DFT results

| Crystal | Space group | Theory | Result |
|---|---|---|---|
| thulium nickel borocarbide | I4/mmm | PBE | ΔE_f -0.5 eV/atom |
| Ca2NiH5 | Pmn21 | r2SCAN | volume per atom 11 Å³ per atom |